Calculated properties

formula & system & method & remark & result \\
\hline
w-AlN:Y with Y at 16.7% of cation sites & (0001) film, -2% biaxial strain, one Al40Y8N48 SQS & r²SCAN+rVV10 & this method missed its lab check & squared thickness-mode coupling factor k_t² 5.6 % \\
clean (110)-oriented RuAl surface & Si atom (in H4NSi3; bonded to H and N, and to 2 Ru and Al of the surface) of reacted trisilylamine (split into H4NSi3 (on Al and Ru) and 5 × H (on Ru)), at a coverage of 1.00/nm² & RPBE ΔSCF on r²SCAN+rVV10 geometries & not checked against measurements; other products may be lower & ΔBE(Si 2p3/2) vs. Si bonded to 3 H and N in SiH3(NSi2H6)(g) (adsorbate-free surface work function added) -3.14 eV \\
Mn substituting for Al at the (211) twin boundary in θ-CuAl2 & 1.36 solutes per nm² of boundary & r²SCAN + Landauer transport & this method missed its lab check on pure metals' clean boundaries; may include another fault beside the boundary; what a magnetic solute adds depends strongly on the functional; may not be converged & AR_↑ 2.10 fΩ m²; specific resistance of the spin-down channel 1.99 fΩ m² \\
reaction of NH3 with Ge(OH)3–OGe(OH)3 (model compound for GeO2) that cleaves the Ge–O linkage in aqueous solution & 3 additional explicit H₂O, etchant at 1 mol L⁻¹, alternative pathway (associative) rather than the lowest found & LC-ωPBE-D3(BJ)/SMD//B3LYP-D4 & this method missed its lab check & activation free energy at 25 °C (largest rise from the reactants or any earlier minimum) 69.0 kJ mol⁻¹ \\
SiI4 adsorbed on β-Si3N4(0001) with 6.0 NH2 and 6.0 NH per nm² & coverage 0.67 per nm², intact & r²SCAN+rVV10 & - & shortest N-H···I hydrogen bond length, from surface H to acceptor I 2.92 Å; maximum change in I–Si bond length upon adsorption 0.022 Å \\
Cl substituting for Sc at the Σ3 (112)[1-10] symmetric tilt grain boundary in L1_2 Al3Sc & solute on the Sc site 2.2 Å away from the interface plane, boundary area of 1.64 nm² per solute atom & DFT (r2SCAN) & not checked against measurements; the solute relaxes over 1 Å off that site & segregation energy from substitutional solution in the Al3Sc bulk (negative when the solute is bound) -0.41 eV \\
hydrogenated amorphous silicon nitride (SiN:H) with 20% H (modelled as Si44N62H26) & reaction Si-H + NH3 → Si-NH2 + H2 of one molecule with one Si-H bond, at one 1.48 Å bond picked as typical, with the attacked Si bonded to H at 1.48, N at 1.71, N at 1.75 and N at 1.75 Å, and the leaving H to 1 Si & PBE0-D3(BJ) on r²SCAN+rVV10 geometries & barely checked against measurements; the glass is a bond-switching model; probably about 0.2 eV too low, to judge by coupled cluster on molecules; the highest of 2 saddles & reaction barrier measured from the free molecule and the empty glass 1.77 eV; barrier to reaction from the molecule's energetically most favourable state beside the bond 1.96 eV \\
α-quartz SiO2(0001) with 9.7 geminal silanols per nm² & band of the O-H stretch of hydrogen-bonded OH bonded to Si (the lower in wavenumber of 2 such; 7 modes per cell), A_cell = 1.4 nm² & r²SCAN+rVV10 & such values missed their lab check in r2SCAN+rVV10 & intensity-weighted band center in the harmonic approximation 3401 cm-1; harmonic frequency of the deuterated isotopologue (D replacing H) 2484 cm-1 \\